DFT results

Compound  Space group  Functional  Remark  Net magnetic moment [μB per atom]
PrRh3Ge7  P4bm  DFT (r2SCAN)  4f moments left out  0.00